Computed values

## amorphous HfO2 with 6.7 OH per nm², surface Hf atom (bonded to 6 O, and to N of the adsorbate; 3.0 Å below the adsorbate-free surface's top heavy atom) beside intact adsorbed aniline, coverage 0.84 per nm²
PBEsol ΔSCF on r2SCAN+rVV10 geometries results
remark: its lab check passed, but had no case like this; one small patch, and a learned potential made the glass; less sure for a transition metal in a compound
core-level Hf 4f7/2 binding-energy shift (relative to the substrate's own line): 0.28 eV

## OH⁻-induced splitting of the Si–N bond of the water-solvated silicon nitride cluster Si(NH<sub>2</sub>)<sub>2</sub>F-NHSiH<sub>3</sub>, no further explicit waters, etchant at 1 mol/L, associative path
PBE0-D3(BJ)/SMD//B3LYP-D4 results
remark: this method missed its lab check; the change with temperature is unreliable; with so few waters the separated reactants lie too high, so the etchant seems too reactive; ωB97M-V's Si-N barriers are far below those from measured etch rates
log10 of the Eyring rate per bond in s⁻¹ (80 °C, 1 mol/L of etchant): 3.2

## amorphous In-Ga-Zn-O (In:Ga:Zn = 1:1:4), O atom (neighbours Zn at 1.92 Å (which has 4 O), Zn at 1.97 Å (4 O), Zn at 1.98 Å (4 O), Zn at 1.99 Å (4 O)), quenched structure 2, no defects
r²SCAN results
remark: not checked against measurements; a learned potential made the glass
initial-state O 1s binding-energy shift (relative to its element's mean in the defect-free film): 0.04 eV

## gas-phase oxidative-addition pathway from RhCl(CO) + H<sub>2</sub> to RhH<sub>2</sub>Cl(CO)
PW6B95-D3(BJ)//ωB97X-D3(BJ) results
remark: the same calculation in ωB97M-V missed its lab check on transition metals' reaction enthalpies
reaction enthalpy at 298 K: -106.6 kJ/mol

## 2L MoS<sub>2</sub> (R-type, AbA BcB → AbA CaC sliding), stacking notation starts at the bottom, capitals mark anions
optB86b-vdW results
remark: not checked against measurements; sensitive to the choice of valence shells
energy of a shear domain wall (Frenkel-Kontorova model): 0.939 eV/nm
energy of a tensile domain wall (Frenkel-Kontorova model): 1.518 eV/nm
width of a tensile domain wall (Frenkel-Kontorova model): 6.36 nm

## gaseous Si(O)HMe, name: hydrido(methyl)oxosilicon
B2GP-PLYP-D3(BJ)//ωB97X-D3(BJ) results
remark: not checked against measurements
vertical ionization energy: 10.39 eV
adiabatic electron affinity: 0.47 eV
anion vertical detachment energy: 1.33 eV

## Mo-Al compound MoAl<sub>5</sub> [P6<sub>3</sub>22], r2SCAN lattice parameters and atomic positions
HSE results
mean Fermi velocity: 8.46 ×10⁵ m/s

## bare RuAl(110), C atom (in CHO2; bonded to 2 O, and to 2 Ru of the surface) of reacted HCOOH (split into CHO2 (on Al and Ru) and H (on Ru)), coverage 1.00 per nm²
RPBE ΔSCF on r2SCAN+rVV10 geometries results
remark: not checked against measurements; other products may be lower
core-level C 1s binding-energy shift (relative to C bonded to H and 2 O in gaseous HCOOH, after adding the adsorbate-free surface's work function): -4.34 eV

## polar Pca2₁ phase of ZrO<sub>2</sub> with 6.25 cat.% Ga and compensating vacancies on 1.56% of O sites, (001) film, +3% biaxial strain, Zr<sub>30</sub>Ga<sub>2</sub>O<sub>63</sub> SQS cell, single domain, axis 1 = long axis, axis 3 ∥ P (fluorite reference)
DFT-LDA results
remark: not checked against measurements
elastic constant C44: 69 GPa
elastic constant C55: 39 GPa
elastic constant C66: 73 GPa

## pseudomorphic In0.5Al0.5As on In0.5Ga0.5As(001), In atom (bonded to 4 As at 2.62 Å; 6.6 Å into the In0.5Al0.5As from the interface) in a stack
HSE06 ΔSCF results
remark: atoms' shifts narrowly missed their lab check; one small model of the interface; the alloy is an ordered stand-in; includes this model's interface dipole
core-level In 3d binding-energy shift (relative to the mean line inside the In0.5Ga0.5As): 0.08 eV

## amorphous TiO<sub>2</sub> film surface with an areal OH density of 4.1/nm², reaction [C5H7O2]* + Hf(NMe2)4 → NMe2* + [C5H7O2]Hf(NMe2)3* (Hf(NMe2)4 = tetrakis(dimethylamido)hafnium) at a full inhibitor layer of acetylacetone (enol) (bound by Hacac + OH* → C5H7O2* + H2O; 2.0 per nm²), less one molecule per cell,, 1.46 nm² supercell, gas pressure 10 Pa
transition-state theory on HSE06-D3(BJ)//r2SCAN+rVV10 results
remark: not checked against measurements; from a constrained structure, not a true saddle; one patch of a glass that a learned potential made; with estimated vibrations
log10 of the rate constant of the reaction from the adsorbed state in s⁻¹ (250 °C): -1.6

## Mg-substituted wurtzite ZnO (33.3% cation-site substitution), (0001) film, equibiaxial strain -3%, one SQS realization, cell contents Zn<sub>32</sub>Mg<sub>16</sub>O<sub>48</sub>
GGA-PBEsol results
remark: not checked against measurements
longitudinal sound speed along c at open circuit: 7.38 km/s

## Pca2_1 HfO<sub>2</sub> (001) slab in vacuum (6 cation layers), c as the polar axis, per 1×2 cell of area 52 Å²: 2 Sm replacing Hf in the innermost layers, 1 O missing, negative surface decorated with 2 H⁺ and positive surface with as many OH⁻
r2SCAN on r2SCAN+rVV10 geometries results
remark: not checked against measurements; the doped film is only metastable
solution energy (taking up bixbyite Sm2O3 and giving off monoclinic HfO2): -0.068 eV per Sm

## adsorbed Al(CH<sub>3</sub>)<sub>2</sub>Cl on the aluminum-terminated (001) surface of θ-phase CuAl<sub>2</sub> precovered by 8.2 chlorine atoms per square nanometer, 1.46 nm² surface supercell
optB88-vdW//rev-vdW-DF2 results
remark: the same calculation in rev-vdW-DF2 missed its lab check on clean surfaces; the surface itself rearranges
adsorption energy (negative if bound): -0.59 eV

## the reaction Ir(chd)* → Ir(cyclo[CH2CHCHCHCHCH])* + H* on Ir(111), chd: 1,3-cyclohexadiene
rev-vdW-DF2 results
C-H distance in the transition state (breaking bond): 1.53 Å
magnitude of the transition state's imaginary frequency (rigid slab): 559 cm-1
net Bader charge on the adsorbate in the transition state: 0.26 e
zero-point correction to the forward barrier: -0.19 eV

## Ru(chd)(CO)2 adsorbed on Ru(10-15), chd: 1,3-cyclohexadiene
rev-vdW-DF2 results
remark: some starts fell apart, so it may be short-lived
net Bader charge on the adsorbate: -0.90 e
work function change on adsorption (one adsorbate per 1.69 nm²): -0.21 eV
highest harmonic wavenumber of the adsorbate: 3058 cm-1

## wurtzite GaN [P6<sub>3</sub>mc], rhodium interstitial, ground-state structure at each charge state q
HSE results
remark: not checked against measurements
lowest principal value of the elastic dipole (positive if it expands the crystal) (charge -1, Fermi level at the valence band top): 22.5 eV
middle principal value of the elastic dipole (positive if it expands the crystal) (charge -1, Fermi level at the valence band top): 24.9 eV
highest principal value of the elastic dipole (positive if it expands the crystal) (charge -1, Fermi level at the valence band top): 33.0 eV

## cleavage of the Si–O bond by aqueous NH<sub>2</sub>O⁻ in the Si(OSiH<sub>3</sub>)F<sub>2</sub>-OSiH<sub>3</sub> cluster model of SiO<sub>2</sub>, with 3 extra explicit water molecules and 1 M etchant, via an associative route
PBE0-D3(BJ)/SMD//B3LYP-D4 results
remark: this method missed its lab check; the change with temperature is unreliable
log10 of the Eyring rate per bond in s⁻¹ (80 °C, 1 mol/L of etchant): 2.8

## reaction Me-amd* + HI* → HMe-amd* + I* on Rh(111), HMe-amd: N,N'-dimethylacetamidine, Me-amd: N,N'-dimethylacetamidinate
r2SCAN+rVV10//rev-vdW-DF2 results
remark: the same calculation in rev-vdW-DF2 missed its lab check; the slab's lower magnetic state isn't used
activation barrier from the separately adsorbed reactants: 0.15 eV

## amorphous In-Ga-Zn-O (In:Ga:Zn = 2:1:1), O atom (of a hydroxyl; neighbours In at 2.15 Å (which has 5 O), In at 2.25 Å (5 O), In at 2.35 Å (4 O); H at 0.981 Å; 0.98 Å from the defect) at interstitial H (charge -1; as a hydroxyl; nearest metals In at 2.5 Å, In at 2.7 Å, Zn at 2.7 Å, In at 2.8 Å and Ga at 3.0 Å)
LAK ΔSCF on r2SCAN geometries results
remark: a learned potential made the glass; metals trap two of the electrons, and in HSE06 such forms are almost never as stable as charge +1; includes a lasting rearrangement of the glass; without the cell's charged background, about 0.2 eV higher per unit of positive charge
core-level O 1s binding-energy shift (relative to its element's mean in the defect-free film): 1.82 eV

## layered hexagonal ZnO co-doped with 4.17 cat% Li and 4.17 cat% Ga, held flat, zero external stress, random alloy modelled by one Zn<sub>44</sub>Li<sub>2</sub>Ga<sub>2</sub>O<sub>48</sub> SQS
HSE06 on r2SCAN+rVV10 geometries results
remark: not checked against measurements
energy relative to the wurtzite phase: 119.5 meV per formula unit

## wurtzite BeO with Mg on 16.7% of the cation sites, stress-free, one quasi-random Be40Mg8O48 cell
DFT-LDA results
remark: not checked against measurements
longitudinal sound speed along c at open circuit: 11.05 km/s

## pyridine adsorbed on bare monoclinic ZrO2(-111), associative (non-dissociative) adsorption at 0.75 nm⁻²
r2SCAN+rVV10 results
shortest bond from adsorbate N to surface Zr: 2.41 Å

## amorphous InGaZnO<sub>4</sub>, Ga atom (bonded to 5 O; to 4 O without the defect; 2.45 Å from the defect) at interstitial H (charge -1; as a hydroxyl; nearest metals Ga at 2.4 Å, Ga at 2.4 Å, Zn at 2.6 Å, Zn at 3.1 Å and Zn at 3.1 Å)
r²SCAN results
remark: such values missed their lab check; a learned potential made the glass; metals trap two of the electrons, and in HSE06 such forms are almost never as stable as charge +1; includes a lasting rearrangement of the glass
quadrupole coupling C_Q of ⁷¹Ga: 21.0 MHz
field-gradient asymmetry η: 0.13

## Si(100) (2×1) reconstructed surface with every dimer atom capped by one H, SiH4 adsorbed, 1.18 nm² surface unit cell
optB88-vdW//r2SCAN+rVV10 results
remark: not checked against measurements
molecular adsorption energy (negative if bound): -0.27 eV

## amorphous SiCN:H with a hydrogen content of 39 at.% (simulation cell Si<sub>36</sub>N<sub>22</sub>C<sub>28</sub>H<sub>54</sub>), reaction Si-N + H2O → Si-OH + H-N of one molecule with one Si-N bond, for a single Si–N bond of 1.72 Å chosen as representative, the attacked Si having 3 N and 1 C nearest neighbours and the leaving N having 1 H and 2 Si, at 118° and 128° to the bond
r2SCAN+rVV10 results
remark: barely checked against measurements; the glass is a bond-switching model; other bonds change too; probably about 0.2 eV too low, to judge by coupled cluster on molecules; leaves out any barrier to the bond's final parting
transition-state energy (relative to the free gas and the empty glass): 1.64 eV
activation barrier (from the molecule's lowest state beside the bond): 1.95 eV

## amorphous oxide of In and Zn in the atomic ratio 1:5, In atom (bonded to 4 O and 1 H; to 5 O without the defect; 1.98 Å from the defect) at an O vacancy holding one H (charge +1; as H on metal; the missing O was bonded to 1 In and 4 Zn; nearest metals Zn at 1.8 Å, Zn at 2.2 Å, In at 2.2 Å, Zn at 2.6 Å and Zn at 2.7 Å)
LAK on r2SCAN geometries results
remark: such values missed their lab check, which had only other elements; a learned potential made the glass
quadrupole coupling C_Q of ¹¹⁵In: 207 MHz

## BN [F-43m], [111] tensile deformation with full transverse and shear relaxation
r²SCAN results
Young's modulus (at small strain): 996 GPa

## Cu(111) with its terrace covered by 4.6 Cl per nm², etch step *CuCl + *Cl → CuCl2(g) (the Cu is an adatom, and takes Cl from the terrace), surface unit cell of 0.88 nm²
transition-state theory on rev-vdW-DF2//r2SCAN+rVV10 results
remark: not checked against measurements; the products lie above the transition state
log10 of the rate constant of crossing the barrier in s⁻¹ (25 °C): 10.8
log10 of the rate constant of crossing the barrier in s⁻¹ (250 °C): 11.6
log10 of the rate constant of crossing the barrier in s⁻¹ (600 °C): 12.1

## amorphous Si3N4 with 4.3 NH2 and 4.3 NH per nm², reaction [CHO2]* + Ru(EtCp)2 → EtCp* + [CHO2]Ru(EtCp) (Ru(EtCp)2 = bis(ethylcyclopentadienyl)ruthenium) at a full inhibitor layer of HCOOH (bound by HCOOH + NH2* → CHO2* + NH3; 4.3 per nm²), 1.16 nm² cell
rev-vdW-DF2//r2SCAN+rVV10 results
remark: not checked against measurements; its edge-sharing tetrahedra may be unusually reactive; one patch of a glass that a learned potential made; the slab has a lower form
reaction energy (from the separated reactants to the adsorbed products): 2.13 eV
reaction energy (from the separated reactants to the separated products): 3.08 eV

## gaseous CrOF2, name: difluorooxochromium
ωB97X-D3(BJ) results
harmonic wavenumber (mode 1 of 6 in ascending order): 178 cm-1
harmonic wavenumber (mode 2 of 6 in ascending order): 189 cm-1
harmonic wavenumber (mode 3 of 6 in ascending order): 258 cm-1
harmonic wavenumber (mode 4 of 6 in ascending order): 692 cm-1
harmonic wavenumber (mode 5 of 6 in ascending order): 757 cm-1
harmonic wavenumber (mode 6 of 6 in ascending order): 1140 cm-1

## amorphous In-Ga-Zn-O (In:Ga:Zn = 1:3:2), Zn atom (bonded to 4 O; 2.28 Å from the defect) at interstitial H (charge -1; as a hydroxyl; nearest metals Zn at 2.3 Å, Ga at 2.4 Å, Ga at 2.4 Å, In at 2.8 Å and In at 3.2 Å)
HSE06 on r2SCAN geometries results
remark: such values missed their lab check; a learned potential made the glass; metals trap two of the electrons, and in HSE06 such forms are almost never as stable as charge +1; includes a lasting rearrangement of the glass
quadrupole coupling C_Q of ⁶⁷Zn: -27.7 MHz